Computed values

crystal & space group & system & theory & density-of-states mass of the holes by G0W0 [mₑ] \\
\hline
In4AsP3 & Amm2 & - & G0W0@r2SCAN, with spin-orbit coupling where it matters, at 300 K & 0.56 \\
Sb2 Sn2 Te5 & P-3m1 & - & G0W0@r2SCAN, with spin-orbit coupling where it matters, at 300 K & 1.22 \\
ordered GaSb0.5P0.5 & I-42d & - & G0W0@r2SCAN, with spin-orbit coupling where it matters, at 300 K & 0.37 \\
La2 O4 Sr1 & Cmce & start: r²SCAN, carriers: holes & G0W0@r2SCAN, with spin-orbit coupling where it matters, at 300 K & 1.72 \\
Ba3 O9 Sc4 & R-3 & start: r²SCAN, carriers: holes & G0W0@r2SCAN, with spin-orbit coupling where it matters, at 300 K & 1.92 \\
LuBi3O6 & R-3 & - & G0W0@r2SCAN, with spin-orbit coupling where it matters, at 300 K & 10.51 \\
NaInS2 & R-3m & - & G0W0@r2SCAN, with spin-orbit coupling where it matters, at 300 K & 4.97 \\
zinc blende gallium nitride & F-43m & - & G0W0@r2SCAN, with spin-orbit coupling where it matters, at 300 K & 2.33 \\
Mg2HgSe3 & Cc & - & G0W0@r2SCAN, with spin-orbit coupling where it matters, at 300 K & 1.39 \\
ordered LiTa0.125Nb0.875O3 & R3 & - & G0W0@r2SCAN, with spin-orbit coupling where it matters, at 300 K & 4.83 \\
ordered Ga0.25Al0.75As & P-43m & - & G0W0@r2SCAN, with spin-orbit coupling where it matters, at 300 K & 0.85 \\
beryllium telluride (BeTe) & F-43m & - & G0W0@r2SCAN, with spin-orbit coupling where it matters, at 300 K & 0.60 \\
ordered Mg0.5Zn0.5S & I-42d & - & G0W0@r2SCAN, with spin-orbit coupling where it matters, at 300 K & 1.78 \\
Ba4 O12 Sn3 Ti1 & P4/mmm & - & G0W0@r2SCAN, with spin-orbit coupling where it matters, at 300 K & 1.68 \\
ordered RaHf0.75Ti0.25O3 & P4/mmm & - & G0W0@r2SCAN, with spin-orbit coupling where it matters, at 300 K & 2.06 \\
Cd4ZnTe5 & R3m & - & G0W0@r2SCAN, with spin-orbit coupling where it matters, at 300 K & 0.51 \\
RbMgBO3 & P213 & - & G0W0@r2SCAN, with spin-orbit coupling where it matters, at 300 K & 17.87 \\
basic lead chromate (Pb2CrO5) & C2/m & - & G0W0@r2SCAN, with spin-orbit coupling where it matters, at 300 K & 4.47 \\
ordered LiSn0.5Ge0.5S2 & I-42m & - & G0W0@r2SCAN, with spin-orbit coupling where it matters, at 300 K & 1.45 \\
corundum-type indium sulfide & - & start: r²SCAN, carriers: holes & G0W0@r2SCAN, with spin-orbit coupling where it matters, at 300 K & 3.09 \\
O8 Si1 Zr3 & I-42m & - & G0W0@r2SCAN, with spin-orbit coupling where it matters, at 300 K & 4.48 \\
Al5 As3 S3 & Cm & start: r²SCAN, carriers: holes & G0W0@r2SCAN, with spin-orbit coupling where it matters, at 300 K & 0.70 \\
MgGa2SnN4 & I-42m & - & G0W0@r2SCAN, with spin-orbit coupling where it matters, at 300 K & 2.01 \\
Ba2 Mg1 O3 & C2/c & - & G0W0@r2SCAN, with spin-orbit coupling where it matters, at 300 K & 4.36 \\